First-principles data

[r2SCAN] low-density amorphous InGaZnO4 (4.75 g/cm³), O atom (bonded to 1 In, 1 Ga and 1 Zn; 3.42 Å from the defect) at interstitial H (charge -1; as H on metal; nearest metals Ga at 1.6 Å, In at 2.6 Å, Zn at 2.7 Å, In at 3.4 Å and Ga at 3.6 Å) (remark: not checked against measurements; a learned potential made the glass; usually not the lowest form at this charge; without the cell's charged background, about 0.2 eV higher per unit of positive charge; with the core hole its sign may differ): initial-state O 1s binding energy relative to the average for oxygen in the defect-free film = 0.07 eV, O 1s binding energy shift in the initial-state approximation, relative to the same atom without the defect = -0.06 eV